Computed values

We ran PBEsol on the band of the O-H stretch of weakly hydrogen-bonded OH bonded to Si (the higher in wavenumber of 2 such; one mode per cell) at the reacting site before the step O-HfI3* + H → O-HfI2* + HI (earlier: HfI4 binds at O-H and loses I as HI) on α-cristobalite SiO2(101) surface with 4.9 single silanol groups per nm² (1.6 nm² supercell) (remark: not checked against measurements; rough, from few k-points) and found that its infrared intensity (per cell, summed over both in-plane directions) is 410 km/mol.
When the band of the bend of NH bonded to two Si (2 modes per cell) at the reacting site before the step N-H* + Hf(NMe2)4 → N-Hf(NMe2)3* + HNMe2 on β-Si3N4(10-10) with 4.5 NH2 and 4.5 NH per nm² (1.3 nm² cell) is calculated with rev-vdW-DF2 (remark: not checked against measurements), the infrared intensity (per cell, field normal to the surface) is 0.7 km/mol.